DFT results

fluorinated α-Al$_2$O$_3$(0001) with 15.3 bridging F per nm², recoil ejection of F from the surface, kick 25° from the outward normal at a random open azimuth to the F atom, which has 2 F-Al bonds to the surface and is outermost, 1.37 nm² cell at 0 K, one trajectory after a recoil of 9.549 eV by r²SCAN molecular dynamics → magnetic moment within the F's atomic spheres (at 6.6 fs) 0.00 μB, magnetic moment within the F's atomic spheres (at 13.12 fs) 0.00 μB, magnetic moment within the F's atomic spheres (at 20.9 fs) 0.00 μB, magnetic moment within the F's atomic spheres (at 30.24 fs) 0.00 μB, magnetic moment within the F's atomic spheres (at 41.29 fs) 0.29 μB, magnetic moment within the F's atomic spheres (at 53.9 fs) 0.39 μB
AlN(0001) surface with F at three-quarter coverage with respect to the top Al layer, recoil ejection of F from the surface, kick along the outward normal to the F atom, which has 1 F-Al bond to the surface and is outermost, 1.00 nm² cell at 0 K, one trajectory after a recoil of 8.022 eV by r²SCAN molecular dynamics (remark: the fragment may still share charge with the slab where its flight was stopped) → magnetic moment within the F's atomic spheres (at 6.18 fs) 0.00 μB, magnetic moment within the F's atomic spheres (at 13.32 fs) 0.00 μB, magnetic moment within the F's atomic spheres (at 20.29 fs) 0.00 μB, magnetic moment within the F's atomic spheres (at 30.09 fs) 0.00 μB, magnetic moment within the F's atomic spheres (at 41.41 fs) 0.37 μB